Relaxed structures from a DFT study of the reaction Mo((CH3)3CN)2(N(CH3)2)2* → Mo((CH3)3CN)2(N(CH3)2)* + N(CH3)2* on Mo(321) precovered with 5.4 CH3 per nm²

They can include metastable forms and reference structures, such as a clean host or a free molecule. Learned potentials proposed many of the starting structures, and made any amorphous part.

A slab (C9H27Mo99), relaxed in rev-vdW-DF2 with the first 45 atoms held:
135
Lattice="13.6343 0 0 -5.9991 12.2436 0 0 0 27.5" pbc="T T F"
Mo 0 0 6
Mo 2.363 1.36 6
Mo 4.727 2.721 6
Mo 7.09 4.081 6
Mo 9.453 5.442 6
Mo -1.818 6.802 6
Mo 0.545 8.162 6
Mo 2.909 9.523 6
Mo 5.272 10.883 6
Mo 9.271 0.291 6.841
Mo 11.635 1.652 6.841
Mo 0.364 3.012 6.841
Mo 2.727 4.373 6.841
Mo 5.09 5.733 6.841
Mo 7.453 7.093 6.841
Mo -3.818 8.454 6.841
Mo -1.454 9.814 6.841
Mo 0.909 11.175 6.841
Mo 4.908 0.583 7.683
Mo 7.272 1.943 7.683
Mo 9.635 3.304 7.683
Mo -1.636 4.664 7.683
Mo 0.727 6.025 7.683
Mo 3.09 7.385 7.683
Mo 5.454 8.745 7.683
Mo 7.817 10.106 7.683
Mo -3.454 11.466 7.683
Mo 0.545 0.875 8.525
Mo 2.909 2.235 8.525
Mo 5.272 3.595 8.525
Mo 7.635 4.956 8.525
Mo 9.998 6.316 8.525
Mo -1.272 7.677 8.525
Mo 1.091 9.037 8.525
Mo 3.454 10.397 8.525
Mo 5.817 11.758 8.525
Mo 9.817 1.166 9.366
Mo 12.18 2.526 9.366
Mo 0.909 3.887 9.366
Mo 3.272 5.247 9.366
Mo 5.636 6.608 9.366
Mo 7.999 7.968 9.366
Mo -3.272 9.328 9.366
Mo -0.909 10.689 9.366
Mo 1.454 12.049 9.366
Mo 3.096 0.122 10.206
Mo 5.464 1.475 10.222
Mo 7.823 2.844 10.23
Mo 10.176 4.199 10.238
Mo -1.083 5.552 10.221
Mo 1.254 6.909 10.232
Mo 3.637 8.268 10.21
Mo 5.989 9.635 10.213
Mo -5.269 10.996 10.202
Mo 4.006 11.281 11.038
Mo 12.38 0.417 11.053
Mo 1.113 1.778 11.064
Mo 3.486 3.147 11.057
Mo 5.856 4.494 11.068
Mo 8.2 5.873 11.075
Mo -3.058 7.224 11.086
Mo -0.709 8.573 11.084
Mo 1.66 9.939 11.074
Mo 8.011 0.704 11.916
Mo 10.367 2.043 11.86
Mo -0.91 3.412 11.904
Mo 1.444 4.76 11.892
Mo 3.8 6.137 11.879
Mo 6.172 7.489 11.887
Mo 8.535 8.887 11.887
Mo -2.695 10.233 11.905
Mo -0.341 11.588 11.894
Mo 10.771 5.047 12.74
Mo 1.869 7.746 12.733
Mo 6.547 10.486 12.716
Mo -4.717 11.853 12.744
Mo 3.672 0.986 12.759
Mo 5.997 2.36 12.761
Mo 8.402 3.706 12.836
Mo 4.198 9.102 12.786
Mo -0.504 6.387 12.871
Mo 1.612 2.61 13.434
Mo 12.886 1.245 13.497
Mo 3.959 4.009 13.46
Mo 6.284 5.401 13.467
Mo 8.691 6.703 13.509
Mo -2.657 8.119 13.506
Mo -0.18 9.366 13.548
Mo 2.175 10.757 13.506
Mo 4.524 12.149 13.492
Mo 6.165 0.098 14.242
Mo 8.517 1.509 14.219
Mo -2.232 11.09 14.226
Mo 10.963 2.794 14.297
Mo -4.58 9.743 14.262
Mo -0.37 4.179 14.378
Mo 2.035 5.523 14.366
Mo 4.343 7.019 14.362
Mo 6.713 8.35 14.351
C 7.941 4.991 14.955
H -0.561 6.586 14.997
C -1.024 7.629 14.97
H 8.465 3.994 15.07
C 11.772 0.69 15.443
H 8.644 5.719 15.459
H -2.015 7.5 15.497
C 1.159 10.544 15.547
H 7.043 4.914 15.613
H 5.193 11.98 15.614
H -0.398 8.198 15.68
H 12.798 0.468 15.811
H 2.226 10.427 15.855
C 2.713 7.016 16.02
H 1.614 7.179 16.002
H 3.105 8.06 16.012
H 0.625 9.683 15.98
H 10.596 3.896 16.124
C -1.924 4.096 16.099
C 7.645 9.678 16.052
H 8.228 10.642 16.082
H 0.797 11.431 16.147
H 11.333 1.416 16.165
C 1.101 4.433 16.184
C 5.745 7.363 16.212
H 6.607 10.02 16.221
H 0.711 3.398 16.314
H -1.883 5.183 16.286
H 2.192 4.294 16.362
H 5.242 6.381 16.376
H 6.802 7.141 16.458
H 7.971 9.084 16.921
H -1.511 3.574 16.977
H 0.693 5.058 16.995
H 2.976 6.55 16.982
H 5.354 8.066 16.965
